Simulation summary

- trigonal CdHg<sub>5</sub>SSe<sub>5</sub> (#156): SOGGA11 volume 31.8 Å³/atom
- orthorhombic lead silver gold oxide (Pb<sub>4</sub>AgAuO<sub>6</sub>) (#63), 20 GPa: PET-OMAD-S (machine-learned potential) volume 13.6 Å³/atom